At the r²SCAN level, CoNi4Pt7 [P-1] shows an electric field gradient (EFG) Vzz at cobalt nuclei of 2.92 ×10²¹ V/m², a Co quadrupolar asymmetry parameter ηQ of 0.68, an absolute value of eQV_zz/h at the cobalt nucleus of 29.7 MHz and a highest zero-field quadrupole resonance frequency of the Co nuclei of 6.04 MHz.
At the r²SCAN level, NbAs [No. 187] shows an electric field gradient (EFG) Vzz at niobium nuclei of -0.70 ×10²¹ V/m², a Nb quadrupolar asymmetry parameter ηQ of 0.00, an absolute value of eQV_zz/h at the niobium nucleus of 5.42 MHz, a highest zero-field quadrupole resonance frequency of the Nb nuclei of 0.903 MHz, an electric field gradient (EFG) Vzz at arsenic nuclei of -1.67 ×10²¹ V/m² and an As quadrupolar asymmetry parameter ηQ of 0.00.
According to r2SCAN+rVV10, C24H22O12P4Rb2 [No. 2] has an electric field gradient (EFG) Vzz at rubidium nuclei of 2.75 ×10²¹ V/m², a Rb quadrupolar asymmetry parameter ηQ of 0.25, an absolute value of eQV_zz/h at the rubidium nucleus of 8.86 MHz and a highest zero-field quadrupole resonance frequency of the Rb nuclei of 4.48 MHz.
According to r2SCAN+rVV10, Rb4NaAt5 [No. 166] has an electric field gradient (EFG) Vzz at sodium nuclei of 0.24 ×10²¹ V/m², a Na quadrupolar asymmetry parameter ηQ of 0.00, an absolute value of eQV_zz/h at the sodium nucleus of 0.598 MHz and a highest zero-field quadrupole resonance frequency of the Na nuclei of 0.299 MHz.
According to r2SCAN+rVV10, NaHgSb [No. 186] has an electric field gradient (EFG) Vzz at sodium nuclei of 0.27 ×10²¹ V/m², a Na quadrupolar asymmetry parameter ηQ of 0.00, an absolute value of eQV_zz/h at the sodium nucleus of 0.690 MHz, a highest zero-field quadrupole resonance frequency of the Na nuclei of 0.345 MHz, an electric field gradient (EFG) Vzz at antimony nuclei of -1.59 ×10²¹ V/m² and a Sb quadrupolar asymmetry parameter ηQ of 0.00.
According to r2SCAN+rVV10, Fe2Se [No. 63] has an electric field gradient (EFG) Vzz at selenium nuclei of 11.7 ×10²¹ V/m² and a Se quadrupolar asymmetry parameter ηQ of 0.95.
According to r²SCAN, CaBeB14 [No. 74] has an electric field gradient (EFG) Vzz at calcium nuclei of 3.67 ×10²¹ V/m², a Ca quadrupolar asymmetry parameter ηQ of 0.42, an absolute value of eQV_zz/h at the calcium nucleus of 3.62 MHz, a highest zero-field quadrupole resonance frequency of the Ca nuclei of 0.762 MHz, an electric field gradient (EFG) Vzz at beryllium nuclei of 0.67 ×10²¹ V/m² and a Be quadrupolar asymmetry parameter ηQ of 0.84.
At the r2SCAN+rVV10 level, Na2CaCeTe4 [No. 10] shows an electric field gradient (EFG) Vzz at calcium nuclei of 0.39 ×10²¹ V/m², a Ca quadrupolar asymmetry parameter ηQ of 0.01, an absolute value of eQV_zz/h at the calcium nucleus of 0.387 MHz and a highest zero-field quadrupole resonance frequency of the Ca nuclei of 0.083 MHz.
According to r²SCAN, MgPd3Sn3 [No. 148] has an electric field gradient (EFG) Vzz at magnesium nuclei of 2.56 ×10²¹ V/m², a Mg quadrupolar asymmetry parameter ηQ of 0.00, an absolute value of eQV_zz/h at the magnesium nucleus of 12.3 MHz, a highest zero-field quadrupole resonance frequency of the Mg nuclei of 3.69 MHz, an electric field gradient (EFG) Vzz at palladium nuclei of -1.70 ×10²¹ V/m² and a Pd quadrupolar asymmetry parameter ηQ of 0.15.
At the r²SCAN level, SrY5S6 [No. 12] shows an electric field gradient (EFG) Vzz at strontium nuclei of -0.45 ×10²¹ V/m², a Sr quadrupolar asymmetry parameter ηQ of 0.06, an absolute value of eQV_zz/h at the strontium nucleus of 3.34 MHz and a highest zero-field quadrupole resonance frequency of the Sr nuclei of 0.556 MHz.
At the r²SCAN level, Ca2MnGa3 [Cmcm] shows an electric field gradient (EFG) Vzz at calcium nuclei of 1.36 ×10²¹ V/m², a Ca quadrupolar asymmetry parameter ηQ of 0.42, an absolute value of eQV_zz/h at the calcium nucleus of 1.34 MHz, a highest zero-field quadrupole resonance frequency of the Ca nuclei of 0.282 MHz, an electric field gradient (EFG) Vzz at manganese nuclei of -0.93 ×10²¹ V/m² and a Mn quadrupolar asymmetry parameter ηQ of 0.42.
According to r²SCAN, TbRh2Ge2 [No. 139] has an electric field gradient (EFG) Vzz at rhodium nuclei of -1.91 ×10²¹ V/m², a Rh quadrupolar asymmetry parameter ηQ of 0.00, an electric field gradient (EFG) Vzz at germanium nuclei of 3.91 ×10²¹ V/m², a Ge quadrupolar asymmetry parameter ηQ of 0.00, an absolute value of eQV_zz/h at the germanium nucleus of 18.5 MHz and a highest zero-field quadrupole resonance frequency of the Ge nuclei of 3.09 MHz.
According to r²SCAN, Y4SbPS2 [No. 10] has an electric field gradient (EFG) Vzz at antimony nuclei of 1.68 ×10²¹ V/m², a Sb quadrupolar asymmetry parameter ηQ of 0.43, an absolute value of eQV_zz/h at the antimony nucleus of 22.1 MHz, a highest zero-field quadrupole resonance frequency of the Sb nuclei of 6.40 MHz, an electric field gradient (EFG) Vzz at phosphorus nuclei of 0.82 ×10²¹ V/m² and a P quadrupolar asymmetry parameter ηQ of 0.26.
At the r²SCAN level, V6MnGe [No. 200] shows an electric field gradient (EFG) Vzz at vanadium nuclei of -3.76 ×10²¹ V/m², a V quadrupolar asymmetry parameter ηQ of 0.45, an absolute value of eQV_zz/h at the vanadium nucleus of 4.73 MHz, a highest zero-field quadrupole resonance frequency of the V nuclei of 0.992 MHz, an electric field gradient (EFG) Vzz at manganese nuclei of 0.00 ×10²¹ V/m² and an electric field gradient (EFG) Vzz at germanium nuclei of 0.00 ×10²¹ V/m².
At the r2SCAN+rVV10 level, C26H26S2 [No. 2] shows an electric field gradient (EFG) Vzz at sulfur nuclei of -18.5 ×10²¹ V/m², a S quadrupolar asymmetry parameter ηQ of 0.99, an absolute value of eQV_zz/h at the sulfur nucleus of 31.1 MHz and a highest zero-field quadrupole resonance frequency of the S nuclei of 17.9 MHz.
According to r²SCAN, V3MoFe2 [No. 65] has an electric field gradient (EFG) Vzz at molybdenum nuclei of 2.26 ×10²¹ V/m², a Mo quadrupolar asymmetry parameter ηQ of 0.10, an absolute value of eQV_zz/h at the molybdenum nucleus of 1.20 MHz and a highest zero-field quadrupole resonance frequency of the Mo nuclei of 0.359 MHz.
At the r²SCAN level, CaAu6Ga [No. 123] shows an electric field gradient (EFG) Vzz at calcium nuclei of 2.81 ×10²¹ V/m², a Ca quadrupolar asymmetry parameter ηQ of 0.00, an absolute value of eQV_zz/h at the calcium nucleus of 2.77 MHz, a highest zero-field quadrupole resonance frequency of the Ca nuclei of 0.593 MHz, an electric field gradient (EFG) Vzz at gallium nuclei of -3.02 ×10²¹ V/m² and a Ga quadrupolar asymmetry parameter ηQ of 0.00.
According to r2SCAN+rVV10, MgHg2CdS4 [I-42m] has an electric field gradient (EFG) Vzz at magnesium nuclei of 0.137 ×10²¹ V/m², a Mg quadrupolar asymmetry parameter ηQ of 0.00, an absolute value of eQV_zz/h at the magnesium nucleus of 0.660 MHz, a highest zero-field quadrupole resonance frequency of the Mg nuclei of 0.198 MHz, an electric field gradient (EFG) Vzz at cadmium nuclei of 2.40 ×10²¹ V/m² and a Cd quadrupolar asymmetry parameter ηQ of 0.00.
At the r²SCAN level, Sc5CBi2Sb [No. 123] shows an electric field gradient (EFG) Vzz at antimony nuclei of -11.0 ×10²¹ V/m², a Sb quadrupolar asymmetry parameter ηQ of 0.00, an absolute value of eQV_zz/h at the antimony nucleus of 144 MHz and a highest zero-field quadrupole resonance frequency of the Sb nuclei of 43.3 MHz.
According to r²SCAN, MnCoP2 [No. 11] has an electric field gradient (EFG) Vzz at manganese nuclei of -3.77 ×10²¹ V/m², a Mn quadrupolar asymmetry parameter ηQ of 0.66, an absolute value of eQV_zz/h at the manganese nucleus of 30.1 MHz, a highest zero-field quadrupole resonance frequency of the Mn nuclei of 8.43 MHz, an electric field gradient (EFG) Vzz at cobalt nuclei of -1.14 ×10²¹ V/m² and a Co quadrupolar asymmetry parameter ηQ of 0.57.
At the r²SCAN level, SrCu3Ag2 [No. 191] shows an electric field gradient (EFG) Vzz at strontium nuclei of 6.44 ×10²¹ V/m², a Sr quadrupolar asymmetry parameter ηQ of 0.00, an absolute value of eQV_zz/h at the strontium nucleus of 47.5 MHz, a highest zero-field quadrupole resonance frequency of the Sr nuclei of 7.92 MHz, an electric field gradient (EFG) Vzz at copper nuclei of 4.58 ×10²¹ V/m² and a Cu quadrupolar asymmetry parameter ηQ of 0.51.
According to r²SCAN, Hf5Mn4Ni [No. 123] has an electric field gradient (EFG) Vzz at nickel nuclei of -2.07 ×10²¹ V/m², a Ni quadrupolar asymmetry parameter ηQ of 0.00, an absolute value of eQV_zz/h at the nickel nucleus of 8.11 MHz and a highest zero-field quadrupole resonance frequency of the Ni nuclei of 4.05 MHz.
According to r²SCAN, Cu2FeSiSe4 [No. 121] has an electric field gradient (EFG) Vzz at copper nuclei of -1.09 ×10²¹ V/m², a Cu quadrupolar asymmetry parameter ηQ of 0.06, an absolute value of eQV_zz/h at the copper nucleus of 5.81 MHz, a highest zero-field quadrupole resonance frequency of the Cu nuclei of 2.91 MHz, an electric field gradient (EFG) Vzz at iron nuclei of -11.3 ×10²¹ V/m² and a Fe quadrupolar asymmetry parameter ηQ of 0.03.
According to r²SCAN, WCrMn2Fe2Al2 [No. 115] has an electric field gradient (EFG) Vzz at manganese nuclei of -2.64 ×10²¹ V/m², a Mn quadrupolar asymmetry parameter ηQ of 0.63, an absolute value of eQV_zz/h at the manganese nucleus of 21.1 MHz, a highest zero-field quadrupole resonance frequency of the Mn nuclei of 5.93 MHz, an electric field gradient (EFG) Vzz at iron nuclei of -3.58 ×10²¹ V/m² and a Fe quadrupolar asymmetry parameter ηQ of 0.40.